Ni3CoSe4 (P-43m) by r²SCAN -> magnetisation μ0M 0.12 T, spin polarization at EF 56 %
AgGa3Sc2 (Pmm2, no. 25) by r²SCAN -> magnetisation μ0M 0.025 T, spin polarization at EF -14 %
Cl8K6Ni (Fm-3m, no. 225) by r2SCAN+U+rVV10 -> magnetisation μ0M 0.051 T
La3NpO4Cl4 (P4mm) by r²SCAN -> magnetisation μ0M 0.20 T
BeF6Li2Na (C2/c, no. 15) by r²SCAN -> magnetisation μ0M 0.096 T
Cs2F8NpRb (I-4m2, no. 119) by r2SCAN+U -> magnetisation μ0M 0.092 T
F6FrW (C2/c, no. 15) by r2SCAN+U -> magnetisation μ0M 0.073 T
GeNNi2Sr (Cmcm, no. 63) by r²SCAN -> magnetisation μ0M 0.16 T, spin polarization at EF -3 %